SevenNet-l3i5 (machine-learned potential) predicts that tetragonal Ag3CdTi4Zr4 (No. 107) has a bulk modulus B of 104 GPa.

PET-MAD-S 1.6 (machine-learned potential) predicts that orthorhombic Ag2SbAsSe4 (No. 74) has a bulk modulus B of 63 GPa.

rev-vdW-DF2 predicts that rhombohedral ZrSe2 (No. 166) (using the SnSe2 cell parameters) has a bulk modulus B of 27 GPa.

EAM (force field) predicts that Co2PtPd8 (C2/m) has a bulk modulus B of 199 GPa.

optB86b-vdW gives cubic MgCu3 (No. 221) a bulk modulus B of 105 GPa.

PET-OMat-S (machine-learned potential) predicts that cubic Al2Co (No. 225) has a bulk modulus B of 117 GPa.

BEEF-vdW gives tetragonal CdSc2CSn (No. 123) a bulk modulus B of 87 GPa.

DFT-r2SCAN predicts that monoclinic NbAs2 (No. 12) (C2 before optimization) has a bulk modulus B of 135 GPa.

PET-OMat-S (machine-learned potential) gives Ir2CoPdSi2 (P3m1) a bulk modulus B of 215 GPa.

DFT-PBEsol predicts that cubic PbPd7 (No. 225) has a bulk modulus B of 181 GPa.

MACE-MPA-0 (machine-learned potential) gives trigonal Ga6NP4As (No. 156) a bulk modulus B of 77 GPa.

MACE-MPA-0 (machine-learned potential) predicts that CaTiP2O8 (C2/m) has a bulk modulus B of 68 GPa.

DFT (LDA) predicts that rhombohedral SrGeF6 (No. 148) (remark: doubtful: it relaxed to a cell whose proportions differ from the given one's by over 8%) has a bulk modulus B of 51 GPa.

WC predicts that trigonal PbSn4 (No. 164) has a bulk modulus B of 49 GPa.

DFT-PBEsol gives tetragonal PdFe7 (No. 139) a bulk modulus B of 177 GPa.

MACE-MPA-0 (machine-learned potential) predicts that orthorhombic IrCo5Ti6 (No. 71) has a bulk modulus B of 172 GPa.

DFT-r2SCAN predicts that tetragonal ZnRu3Hf4 (No. 123) (using the Hf4Fe3Zn cell parameters) has a bulk modulus B of 243 GPa.

PET-MAD-S 1.6 (machine-learned potential) gives orthorhombic ScB4N5 (No. 44) a bulk modulus B of 275 GPa.

PET-OMat-S (machine-learned potential) gives tetragonal CuIr3Zr2Si4 (No. 115) a bulk modulus B of 185 GPa.

PET-OMat-S (machine-learned potential) predicts that hexagonal Ni2YSb (No. 194) has a bulk modulus B of 109 GPa.

GAM gives tetragonal SnCdTe2 (No. 123) a bulk modulus B of 31 GPa.

DFT-HSE06 predicts that tetragonal CdGaFe6 (No. 123) (using the Fe6GaIn cell parameters) (remark: doubtful: it relaxed to a cell whose proportions differ from the given one's by over 8%) has a bulk modulus B of 111 GPa.

AM05 gives cubic Hf4BP3 (No. 221) a bulk modulus B of 168 GPa.

PET-OMat-S (machine-learned potential) predicts that monoclinic CrAuS2 (No. 13) (remark: not the ground state) has a bulk modulus B of 79 GPa.